KBaAs (space group No. 194) by r2SCAN+rVV10 → d_NN(Ba–As) 3.27 Å, K–K nearest-neighbor distance 3.53 Å
Y₂Pd₄Zn₅ (space group No. 69) by DFT (r2SCAN) → d_NN(Pd–Zn) 2.55 Å, Zn–Zn nearest-neighbor distance 2.61 Å, d_NN(Y–Pd) 3.01 Å
Y₂PTe (space group No. 160) by r2SCAN+rVV10 → d_NN(Y–P) 2.77 Å, d_NN(Y–Te) 3.14 Å
NaGaGe2O6 (space group C2/c) by DFT (r2SCAN) → d_NN(Ge–O) 1.72 Å, d_NN(Ga–O) 1.93 Å, d_NN(Na–O) 2.40 Å
KCuPaTe₃ (space group No. 63) by r2SCAN+rVV10 → d_NN(Cu–Te) 2.62 Å, d_NN(Pa–Te) 3.06 Å, d_NN(K–Te) 3.49 Å
NiPdIn₂ (space group No. 123) by DFT (r2SCAN) → d_NN(Ni–In) 2.71 Å, d_NN(Pd–In) 2.82 Å
TiTa₂Nb (space group No. 216) by DFT (r2SCAN) → Ta–Ta nearest-neighbor distance 2.85 Å, d_NN(Ti–Nb) 2.85 Å, d_NN(Ti–Ta) 2.85 Å
Mg₂Pd₉Sn (space group No. 123) by DFT (r2SCAN) → d_NN(Mg–Pd) 2.77 Å, Pd–Pd nearest-neighbor distance 2.77 Å, d_NN(Pd–Sn) 2.81 Å
BaCuSi (space group No. 198) by DFT (r2SCAN) → d_NN(Cu–Si) 2.37 Å, d_NN(Ba–Cu) 3.14 Å
PrAuBi₂ (space group No. 129) by r2SCAN+rVV10 → d_NN(Au–Bi) 2.96 Å, Bi–Bi nearest-neighbor distance 3.28 Å, d_NN(Pr–Bi) 3.32 Å
Ca2Pd3Ga (space group R-3m) by DFT (r2SCAN) → d_NN(Pd–Ga) 2.62 Å, d_NN(Ca–Pd) 3.00 Å
NpSb (space group No. 123) by r2SCAN+rVV10 → d_NN(Np–Sb) 3.31 Å